DFT results

At the DFT (r2SCAN) level, Ca<sub>4</sub>TcN<sub>5</sub> [I4, #79] shows a conduction-band effective mass of 2.70 m₀.

At the DFT (r2SCAN) level, spinel cadmium thioaluminate shows a conduction-band effective mass of 0.47 m₀.

At the r2SCAN+rVV10 level, magnesium telluride (MgTe) [R3m, #160] shows a conduction-band effective mass of 0.20 m₀.

At the r2SCAN+U level, RaCrF4 [I4/mcm] shows a conduction-band effective mass of 0.64 m₀.

At the r2SCAN+U level, Sr<sub>2</sub>FeInO<sub>5</sub> [Cmc2<sub>1</sub>, #36] shows a conduction-band effective mass of 14.00 m₀.

At the r2SCAN+rVV10 level, C<sub>7</sub>H<sub>7</sub>CuINO<sub>2</sub> [P2<sub>1</sub>/c, #14] shows a conduction-band effective mass of 3.90 m₀.

At the DFT (r2SCAN) level, HoTmO<sub>2</sub>(CN<sub>2</sub>) [P3m1, #156] shows a conduction-band effective mass of 0.70 m₀.

According to r2SCAN+U, tricobalt tellurate (Co<sub>3</sub>TeO<sub>6</sub>) [R3, #146] has a conduction-band effective mass of 0.42 m₀.

At the DFT (r2SCAN) level, Zn<sub>2</sub>TaN<sub>3</sub> [Cmc2<sub>1</sub>, #36] shows a conduction-band effective mass of 0.79 m₀.

According to DFT (r2SCAN), Li<sub>2</sub>BaMg(PO<sub>4</sub>)<sub>2</sub> [P-3, #147] has a conduction-band effective mass of 0.50 m₀.

According to DFT (r2SCAN), TaFeOsAl [F-43m, #216] has a conduction-band effective mass of 0.29 m₀.

At the DFT (r2SCAN) level, GaF2 [C2/c] shows a conduction-band effective mass of 0.58 m₀.